trigonal Al1 Ir2 O6 in P321
functional: r²SCAN
density: 9.50 g/cm^3
decomposition energy ΔEd (compound minus competing phases): 55 meV/atom
cohesive energy: 5.37 eV/atom
Fermi-level density of states: 0.59 per eV per atom

hexagonal Ge3 La7 in P63mc
functional: r²SCAN
formation energy per atom: -0.70 eV/atom